DFT results

- platinum interstitial in amorphous HfO2, total charge +4, EF halfway between the band edges, sample mean over cells with the metal at each cell's lowest-energy site: DD-PBE0 on r2SCAN geometries (remark: not checked against measurements; a learned potential made the glass; the glass settled further in some cells) solution energy (against a free Pt atom) 0.31 eV
- amorphous SnO2, one Ar atom, at one cell's lowest site, centred 1.93 Å from the nearest atom of the undisturbed glass, closest contact Ar to O 2.56 Å: r2SCAN+rVV10 (remark: not checked against measurements; a learned potential made the glass) solution energy (from the free gas, negative if bound) 2.14 eV, zero-point correction to the solution energy 0.04 eV
- Al1 C1 Ta2 (#194), Pt incorporated on the Al sublattice (Pt(Al)): PBEsol on r2SCAN geometries (remark: not checked against measurements) solution energy (against bulk Pt and bulk Al) -0.25 eV
- C2 Si1 Ti3 (#194), Mn incorporated on the Si sublattice (Mn(Si)): RPBE on r2SCAN geometries (remark: not checked against measurements) solution energy (against bulk Mn and bulk Si) 1.40 eV
- Al1 Ti1 (#123), Ar interstitial defect (Ar(i)), lowest-energy site, Ar coordinated by 1 Al and 4 Ti, host Al atoms pushed off their lattice sites, referenced to Ar gas: PBEsol on rescaled r2SCAN geometries (remark: not checked against measurements; run without spin, though r2SCAN would give the crystal moments) solution energy (without zero-point energy) 7.72 eV, solution energy (with zero-point energy from r2SCAN) 7.77 eV
- Si1 Ti1 (#62), Cd incorporated on the Ti sublattice (Cd(Ti)), Δμi ≤ 0 and vacancy E_f ≥ 0 as the only bounds on the rich limits, no limits from other compounds: r²SCAN (remark: not checked against measurements) solution energy (Ti-rich, Cd from bulk Cd) 3.99 eV, solution energy (Si-rich, Cd from bulk Cd) 2.38 eV
- Ta (#229), bound vacancy–argon pair, Ar with 9 Ta in its coordination shell, energy to create the vacancy included, uptake from Ar gas: PBEsol on rescaled r2SCAN geometries (remark: not checked against measurements) solution energy (without zero-point energy) 7.08 eV, solution energy (with zero-point energy from r2SCAN) 7.11 eV
- cobalt interstitial in amorphous Sc2O3, total charge -1, EF halfway between the band edges, sample mean over cells with the metal at each cell's lowest-energy site: DD-PBE0 on r2SCAN geometries (remark: not checked against measurements; a learned potential made the glass; an electronic state is unsure) solution energy (against a free Co atom) 0.84 eV
- Mo3Al (Pm-3n), Cd on Mo's site: optB86b-vdW on r2SCAN geometries (remark: not checked against measurements) solution energy (against bulk Cd and bulk Mo) 2.57 eV
- Ru1 Si1 (#221), Be interstitial defect (Be(i)): r²SCAN (remark: not checked against measurements) solution energy (against bulk Be) 4.02 eV
- an extra Zn atom in amorphous La2O3, charge +2, Fermi level at mid-gap, mean over cells' lowest sites: r²SCAN (remark: not checked against measurements; a learned potential made the glass; the glass settled further in some cells) solution energy (against bulk Zn) -0.35 eV, solution energy (against a free Zn atom) -1.82 eV
- Ta2N (P-31m), K on Ta's site, rich limits set by the pure elements or spontaneous vacancies, ignoring other compounds: PBEsol on r2SCAN geometries (remark: not checked against measurements) solution energy (Ta-rich, K from bulk K) 5.32 eV, solution energy (N-rich, K from bulk K) 3.74 eV
- standard-density a-SiO2 network prepared by the bond-switch technique, one Cl2 molecule, lowest-energy site in one cell, centered 3.1 Å from the nearest atom of the pristine glass, shortest contact Cl–O 2.68 Å: r2SCAN+rVV10 (remark: not checked against measurements; the glass is a bond-switching model) solution energy (from the free gas, negative if bound) -0.60 eV, zero-point correction to the solution energy 0.02 eV
- Os (#194), Au at a substitutional site (Au(Os)): RPBE on r2SCAN geometries (remark: not checked against measurements) solution energy (against bulk Au) 2.14 eV
- extra Ta atom in organosilicate glass (SiCOH) whose bridges are one-quarter CH2, total charge +3, EF halfway between the band edges, sample mean over cells with the metal at each cell's lowest-energy site: DD-PBE0 on r2SCAN geometries (remark: not checked against measurements; the glass is a bond-switching model) solution energy (against a free Ta atom) 0.29 eV
- Ir1 O2 (#136), S interstitial defect (S(i)), lowest-energy site, kick-out configuration with S on the O site, S coordinated by 1 O, host O displaced from lattice sites, S from H2S releasing H2: r²SCAN (remark: not checked against measurements) solution energy (without zero-point energy) 4.55 eV, solution energy (with zero-point energy) 4.51 eV
- N1 Ta1 (#189), Rh incorporated on the N sublattice (Rh(N)), Δμi ≤ 0 and vacancy E_f ≥ 0 as the only bounds on the rich limits, no limits from other compounds: PBEsol on r2SCAN geometries (remark: not checked against measurements; may not be converged with the cell's size) solution energy (Ta-rich, Rh from bulk Rh) 4.89 eV, solution energy (N-rich, Rh from bulk Rh) 7.58 eV
- Ta5N6 (P63/mcm), interstitial Zr: optB86b-vdW on r2SCAN geometries (remark: not checked against measurements; it pushes an atom of Ta off its site) solution energy (against bulk Zr) -0.30 eV
- N1 V1 (#187), Mn incorporated on the vanadium sublattice (Mn(V)): RPBE on r2SCAN geometries (remark: not checked against measurements) solution energy (against bulk Mn and bulk V) 1.97 eV
- C1 W2 (#162), Ga incorporated on the C sublattice (Ga(C)), most favorable crystallographically distinct site, rich conditions limited only by the pure elements or spontaneous vacancies, no other intermetallics or compounds included: r²SCAN (remark: not checked against measurements) solution energy (W-rich, Ga from bulk Ga) 4.60 eV, solution energy (C-rich, Ga from bulk Ga) 4.68 eV
- Ni1 Si2 (#225), W incorporated on the Si sublattice (W(Si)): PBEsol on r2SCAN geometries (remark: not checked against measurements) solution energy (against bulk W and bulk Si) 1.82 eV
- V2AlC (P63/mmc), interstitial Au: PBEsol on r2SCAN geometries (remark: not checked against measurements) solution energy (against bulk Au) 2.95 eV
- NiAl (Pm-3m), Ir on Al's site, rich limits set by the pure elements or spontaneous vacancies, ignoring other compounds: PBEsol on r2SCAN geometries (remark: not checked against measurements) solution energy (Ni-rich, Ir from bulk Ir) 0.14 eV, solution energy (Al-rich, Ir from bulk Ir) 1.26 eV
- Ta2C (P-3m1), Be on Ta's site, rich limits set by the pure elements or spontaneous vacancies, ignoring other compounds: optB86b-vdW on r2SCAN geometries (remark: not checked against measurements) solution energy (Ta-rich, Be from bulk Be) 3.29 eV, solution energy (C-rich, Be from bulk Be) 2.30 eV